First-principles data

At the r2SCAN meta-GGA level, C1 Hf1 N1 Ta1 (R3m) shows a near-Fermi-level density of states (DOS, window half-width ≈ 0.2 eV) of 0.279 states/eV per atom and a ⟨v_F⟩ of 8.054 10⁵ m/s.

At the r2SCAN meta-GGA level, La1 Ni2 Pb1 S6 (Fm-3m) shows a near-Fermi-level density of states (DOS, window half-width ≈ 0.2 eV) of 0.581 states/eV per atom.